{"formula": "BN", "sg": "F-43m", "case": "Mg on B's site next to a vacancy of B, charge -1, spin 1/2, about C1 symmetry, nucleus: B with 4 N at 1.51 to 1.58 Å, 1.51 Å from the atom with the most spin", "xc": "PBEsol on HSE06 geometries", "remark": "the ground state is unsure", "isotropic ¹¹B hyperfine coupling a [MHz]": -11.2, "axial ¹¹B hyperfine coupling b (A∥ = a + 2b) [MHz]": 1.90, "quadrupole coupling eQVzz/h of ¹¹B [MHz]": -0.62, "net spin on the atom (in its Voronoi cell) [electrons]": -0.001}